Calculated properties

Within DFT-r2SCAN, Ti in fcc Al (at the Σ3 (111)[1-10] coherent twin STGB) (substituting for Al, 1.21 solute atoms per nm²) (remark: the solute's site lies off the boundary plane) is found to have a shortest Ti-Al distance of 2.81 Å and an expansion normal to the boundary, relative to the clean one of 0.00 Å.